Calculated properties

Q: What does hybrid DFT (HSE06) give for an oxygen–oxygen defect pair (OC–OC) in cubic diamond (C) (charge -1, spin 1/2, about Cs symmetry, nucleus: O with 2 C at 1.37 Å, part of the defect, 2.61 Å from the atom with the most spin)?
A: The principal component of A(¹⁷O) with the smallest absolute value is -2.45 MHz, the oxygen-17 hyperfine interaction tensor eigenvalue with the middle absolute value is 10.9 MHz, the oxygen-17 hyperfine interaction tensor eigenvalue farthest from zero is 11.9 MHz and the A_iso^core(¹⁷O) is 4.10 MHz.

Task: estimate the HSE06-D3(BJ)//r²SCAN+rVV10 result for the reaction N-H* + SiH3Cl → N-SiH3* + HCl (first ligand exchange) on β-Si3N4(0001) with 6.0 NH2 and 6.0 NH per nm² (1.50 nm² cell) (remark: not checked against measurements).
Answer: binding energy of the reactant to the surface (negative if bound) -0.56 eV, reaction energy after byproduct desorption, relative to the separated reactants 0.10 eV, energy change on going from infinitely separated reactants to surface-bound products, before any desorb -0.21 eV and gaseous product desorption energy 0.32 eV

Q: What does hybrid DFT (HSE06) give for an oxygen–silicon defect pair (OAs–SiAs) in zinc-blende GaAs (charge -1, spin 1/2, about C1 symmetry, nucleus: Ga with 4 As at 2.45 to 2.46 Å, 4.05 Å from the atom with the most spin, the higher in isotropic coupling's size of 2 such) (remark: this charge is never the stable one; the isotropic part lacks core polarization)?
A: The isotropic hf interaction constant a of ⁶⁹Ga is 144 MHz and the axial hyperfine coupling constant b of ⁶⁹Ga (with A∥ = a + 2b) is 5.95 MHz.

Task: estimate the RPBE//rev-vdW-DF2 result for SiHCl₃* on Si-terminated TaSi₂(10-12) precovered with 11.8 Si*/nm² (simulation cell of 1.53 nm² in the surface plane) (remark: the same calculation in rev-vdW-DF2 missed its lab check on clean surfaces).
Answer: E_ads (negative if bound) 0.30 eV

Q: What does r²SCAN-D4/SMD//B3LYP-D4 give for the aqueous reaction CH3C(O)OOH + SiF(OH)(GeH3)2 → CH3COOH + SiF(OH)(GeH3)(OGeH3) (undissociated molecules at 1 mol/L in pure water, no explicit solvent) (remark: checked against only a few measurements)?
A: The ΔG of reaction (25 °C) is -459.7 kJ/mol.

Task: estimate the hybrid DFT (HSE06) result for a Ga atom (bonded to 4 N at 1.84 to 1.96 Å; 1.8 Å from the defect's centre; 1.5 Å into the GaN from the interface at the N face (000-1) of GaN) at an N dangling bond (backed by three Ga) (charge -1; 0.9 Å into the GaN from the interface at the N face (000-1) of GaN) in a stack of Si₃N₄/GaN stack with interfaces on the polar GaN faces (remark: one small model of the interface).
Answer: ground-state Ga partial charge from intrinsic atomic orbitals 0.83 e

Task: estimate the DFT (r2SCAN) result for a Zn atom (bonded to 4 O; 3.56 Å from the defect) at interstitial H (charge +1; as a hydroxyl; nearest metals Zn at 2.3 Å, Zn at 2.4 Å, Zn at 2.4 Å, Ga at 2.6 Å and Zn at 3.1 Å) in amorphous gallium-zinc oxide (1:5 Ga:Zn) (remark: not checked against measurements; a learned potential made the glass; includes a lasting rearrangement of the glass; without the cell's charged background, about 0.2 eV higher per unit of positive charge; with the core hole its sign may differ).
Answer: initial-state Zn 1s core-level shift (CLS) from the mean Zn binding energy in the defect-free film -0.04 eV and initial-state zinc 1s core-electron binding energy minus that of the same atom without the defect 0.32 eV

Task: estimate the DFT (r2SCAN) result for I-doped ZnSe (F-43m, 3.4×10²⁰ cm⁻³, 1.56% of Se sites substituted) (periodic charge-neutral doping, pristine r2SCAN lattice constants, SOC not included) (remark: not checked against measurements).
Answer: EV(doped) − EV(undoped) with the host cores aligned -0.020 eV, fraction of spectral weight preserved at the valence band edge 98 %, I contribution to the valence band maximum 0.5 %, CBM shift upon doping, with host-core alignment -0.015 eV, unfolded weight at the conduction band edge Ec 99 % and percentage contribution of iodine to the conduction band minimum (CBM) 0.5 %